Computed values

## amorphous Ti39Al37Hf24 oxide
r2SCAN+rVV10 results
remark: a learned potential made the glass
300 K min. thermal conductivity (Cahill-Pohl): 1.2 W m-1 K-1
high-temperature limit of the Cahill-Pohl minimum thermal conductivity: 1.4 W m-1 K-1
longitudinal acoustic (LA) sound velocity v_LA: 6.14 km/s
shear sound velocity: 3.24 km/s